When LiIr₃CuZn (P6̄) is calculated with phonons alone in PBEsol, at 300 K, the electron mean free path λ (300 K) is 3.9 nm.
We ran an independent-particle absorption spectrum (r2SCAN, shifted to HSE06's gap) on Sb₈O₁₁ (Imm2) and found that its birefringence at a wavelength of 589 nm is 0.268, its n(589 nm) is 2.29 and its calculated absorption onset offset E_onset − E_g is 0.13 eV.
We ran r2SCAN on HfN₆ (P6₃/m) and found that its density is 4.56 g/cm³, its signed distance to the hull of all other phases (positive above) is 600 meV atom⁻¹, its E_coh is 5.05 eV atom⁻¹ and its Fermi-level density of states is 0.38 per eV per atom.
When YOBr (P4/nmm) is calculated with r2SCAN+D4, the formation energy is -3.26 eV atom⁻¹.